tetragonal TaMoN(1 0 0) (space group #129), d$_{slab}$ = 6.2 Å | DFT (PBE) | work function 3.86 eV
monoclinic LiLa$_{2}$TaO$_{6}$ (space group #14) | HSE06@PBE | calculated band gap 6.04 eV
monoclinic NiPd$_{3}$GeSi$_{3}$ (space group #6) | DFT-LDA (remark: doubtful: it includes the strain energy of another functional's geometry) | energy of mixing from Ni4GeSi3 and Pd4GeSi3 in the Pm structure 20.19 meV/atom
rhombohedral Li$_{2}$TaNbO$_{6}$ (space group #146) | DFT (PBEsol) (remark: doubtful: it includes the strain energy of another functional's geometry) | energy of mixing from LiNbO3 and LiTaO3 in the R3c structure 1.893 meV/atom
pyrite-type palladium diselenide, Co$_{Pd}$ center, 1 out of 8 | DFT (PBE) (remark: doubtful: it includes the strain energy of another functional's geometry) | substitution energy 0.17 eV
trigonal ordered CuTe$_{0.5}$Se$_{0.5}$ (space group #156) | DFT (PBEsol) | volume 21.4 Å³ per atom
tetragonal BaSrNb$_{2}$O$_{6}$ (space group #123), Sr$_{i}^{0}$ center, 30-atom supercell | DFT (PBE) | largest shift of a host atom 0.691 Å
cubic niobium monocarbide(0 0 1), d$_{slab}$ = 11.1 Å | DFT-LDA | calculated band gap 0.00 eV [measured: bulk NbC (NaCl type, Fm-3m): band gap = 0 eV (a metal, no gap)]